{"compound": "MgAgP", "space_group": "#129", "method": "HSE06", "average volume per atom [A^3/atom]": 17.7}
{"compound": "NaLi2AlF6", "space_group": "R-3", "method": "HSE06", "E_form [eV/atom]": -3.33}